Calculated properties

We ran PBEsol on substitutional Sn on the Bi site in monoclinic BiIn$_2$LaTe$_4$ (space group P2/m, no. 10) (1 out of 4) and found that its computed occupied-unoccupied gap is 0.000 eV.